Calculated properties

HSEsol run on BaIr (R3̄m), (112̄0) face, 6.5 Å thick film finished: magnetic moment per atom = 0.16 Bohr magnetons per atom
PBEsol run on Ru₄IrRh₃Co₂ (C2) finished: magnetic moment per atom = 0.16 Bohr magnetons per atom